Simulation summary

formula & symmetry & case & theory & film refractive index at 267 nm & extinction coefficient κ of the film at a wavelength of 267 nm \\
\hline
LiSr2ReO6 & I4/m & gap: HSE06, wavelength: 267, period: 108, width: 32, height: 161 & r²SCAN with the gap of HSE06, with independent particles & 2.43 & 1.41 \\